CaNbIr2Al (I-4m2, #119)
functional: LDA
remark: doubtful: it includes the strain energy of another functional's geometry
enthalpy of formation: -0.59 eV per atom

(0001)-oriented Sc4HfAl2 surface (R-3m, #166), 14.5 Å thick film
functional: LDA (VWN)
electronic DOS in a window of about ±0.2 eV centered on the Fermi energy: 1.353 states/eV per atom

In9GaSnPb (Pmm2, #25)
functional: LDA
remark: doubtful: it includes the strain energy of another functional's geometry
enthalpy of formation: 0.01 eV per atom

YScNb2Ge2 (P4mm, #99), neutral scandium on the yttrium site, 24-atom simulation cell
functional: PBEsol
electronic DOS in a window of about ±0.4 eV centered on the Fermi energy: 0.806 states/eV per atom